Computed values

| crystal | functional | remark | result |
|---|---|---|---|
| stepped Ag(100) surface with a single Al adatom at a close-packed step | DFT (PBEsol) | the same calculation in r2SCAN+rVV10 missed its lab check on barriers | activation energy for adatom hopping on the upper terrace 0.667 eV; E_d for hopping along the lower side of the step edge 0.449 eV; activation energy for hopping down over the step edge, starting at the upper edge 0.847 eV; ES barrier for descent by hopping, E_saddle(step) − E_saddle(terrace) 0.257 eV; E_a for step descent by exchange (initial state at the upper step edge) 0.274 eV; ES barrier for descent by exchange, E_saddle(step) − E_saddle(terrace) -0.317 eV |
| a single Fe adatom at an A step (with a square microfacet) of Re(0001) | r2SCAN+rVV10 | this method missed its lab check on barriers | activation energy for adatom hopping on the upper terrace 0.246 eV; E_d for hopping along the lower side of the step edge 0.637 eV; E_a for step descent by exchange (initial state at the upper step edge) 0.658 eV; ES barrier for descent by exchange, E_saddle(step) − E_saddle(terrace) 0.603 eV |
| single Ti atom adsorbed at an A-type, square-microfaceted step of Mg(0001) | r2SCAN+rVV10 | this method missed its lab check on barriers; the search for paths was incomplete; the adatom is metastable, as it's lower once it enters or rearranges the surface; a saddle lies slightly off the traced path | activation energy for adatom hopping on the upper terrace 0.103 eV; E_d for hopping along the lower side of the step edge 0.305 eV; activation energy for hopping down over the step edge, starting at the upper edge 0.544 eV; ES barrier for descent by hopping, E_saddle(step) − E_saddle(terrace) 0.368 eV; E_a for step descent by exchange (initial state at the upper step edge) 0.017 eV; ES barrier for descent by exchange, E_saddle(step) − E_saddle(terrace) -0.159 eV |
| single Ag atom adsorbed at an A-type, square-microfaceted step of Hf(0001) | DFT (PBEsol) | the same calculation in r2SCAN+rVV10 missed its lab check on barriers | activation energy for adatom hopping on the upper terrace 0.135 eV; E_d for hopping along the lower side of the step edge 0.311 eV; activation energy for hopping down over the step edge, starting at the upper edge 0.580 eV; ES barrier for descent by hopping, E_saddle(step) − E_saddle(terrace) 0.599 eV; E_a for step descent by exchange (initial state at the upper step edge) 0.966 eV; ES barrier for descent by exchange, E_saddle(step) − E_saddle(terrace) 0.985 eV |
| one Pt adatom at the triangular-microfaceted B step of the Ru(0001) surface | r2SCAN+rVV10 | this method missed its lab check on barriers; the program warned about an electronic state; the slab's magnetism may be an artefact | activation energy for adatom hopping on the upper terrace 0.346 eV; activation energy for hopping down over the step edge, starting at the upper edge 0.407 eV; ES barrier for descent by hopping, E_saddle(step) − E_saddle(terrace) 0.128 eV; E_a for step descent by exchange (initial state at the upper step edge) 0.744 eV; ES barrier for descent by exchange, E_saddle(step) − E_saddle(terrace) 0.465 eV |
| single Ta atom adsorbed at an A-type, square-microfaceted step of Ni(111) | RPBE | the same calculation in r2SCAN+rVV10 missed its lab check on barriers; the adatom is metastable, as it's lower once it enters or rearranges the surface | activation energy for adatom hopping on the upper terrace 0.089 eV; E_d for hopping along the lower side of the step edge 0.432 eV; activation energy for hopping down over the step edge, starting at the upper edge 1.375 eV; ES barrier for descent by hopping, E_saddle(step) − E_saddle(terrace) 1.327 eV; E_a for step descent by exchange (initial state at the upper step edge) 0.009 eV; ES barrier for descent by exchange, E_saddle(step) − E_saddle(terrace) -0.040 eV |
| one Cr adatom at the triangular-microfaceted B step of the Rh(111) surface | RPBE | the same calculation in r2SCAN+rVV10 missed its lab check on barriers; the search for paths was incomplete; a saddle lies slightly off the traced path | activation energy for adatom hopping on the upper terrace 0.122 eV; E_d for hopping along the lower side of the step edge 0.262 eV; activation energy for hopping down over the step edge, starting at the upper edge 0.484 eV; ES barrier for descent by hopping, E_saddle(step) − E_saddle(terrace) 0.426 eV; E_a for step descent by exchange (initial state at the upper step edge) 0.301 eV; ES barrier for descent by exchange, E_saddle(step) − E_saddle(terrace) 0.242 eV |
| stepped Ir(100) surface with a single Ag adatom at a close-packed step | DFT (PBEsol) | the same calculation in r2SCAN+rVV10 missed its lab check on barriers | activation energy for adatom hopping on the upper terrace 0.531 eV; E_d for hopping along the lower side of the step edge 0.365 eV; activation energy for hopping down over the step edge, starting at the upper edge 0.727 eV; ES barrier for descent by hopping, E_saddle(step) − E_saddle(terrace) 0.173 eV |
| a single Ru adatom at a B step (with a triangular microfacet) of Au(111) | r2SCAN+rVV10 | this method missed its lab check on barriers; the adatom is metastable, as it's lower once it enters or rearranges the surface | activation energy for adatom hopping on the upper terrace 0.112 eV; E_d for hopping along the lower side of the step edge 0.580 eV; ES barrier for descent by hopping, E_saddle(step) − E_saddle(terrace) 0.397 eV; E_a for step descent by exchange (initial state at the upper step edge) 0.033 eV; ES barrier for descent by exchange, E_saddle(step) − E_saddle(terrace) -0.125 eV |
| stepped Al(100) surface with a single Ti adatom at a close-packed step | DFT (PBEsol) | the same calculation in r2SCAN+rVV10 missed its lab check on barriers; the adatom is metastable, as it's lower once it enters or rearranges the surface; it may sink or react before it hops | activation energy for adatom hopping on the upper terrace 0.117 eV; E_d for hopping along the lower side of the step edge 0.234 eV; activation energy for hopping down over the step edge, starting at the upper edge 1.496 eV; ES barrier for descent by hopping, E_saddle(step) − E_saddle(terrace) 1.254 eV; E_a for step descent by exchange (initial state at the upper step edge) 0.070 eV; ES barrier for descent by exchange, E_saddle(step) − E_saddle(terrace) -0.172 eV |